DFT results

crystal	system	theory	net Bader charge of the adsorbate [e]	adsorbate-induced work function change [eV]	highest harmonic vibrational frequency of the adsorbate [cm⁻¹]
adsorbed (CH<sub>3</sub>)<sub>3</sub>CNH<sub>2</sub> on Ru(0001) bearing 2.9 preadsorbed trimethylenemethane (tmm) units per nm²	1.02 nm² cell, tmm: trimethylenemethane	rev-vdW-DF2	0.01	-0.36	3416